Calculated properties

compound, space group, system, theory, remark, index of refraction at 193 nm
PtCu3, Pmm2, -, PBEsol, doubtful, 1.246
BeMg2Te3, Cmc2_1, -, TASK, doubtful, 2.905
Pt2Cu3Au3, Pm, "Pm-ordered, unlike-pair fraction 33%", r²SCAN, doubtful: two programs disagree under PBEsol, 1.480